Computed values

compound	symmetry	method	formation energy [eV/atom]
Mn<sub>7</sub>TaO<sub>12</sub>	Im-3, cubic	DFT-r2SCAN	-2.0
BF3	P41212	r²SCAN+D4	-3.0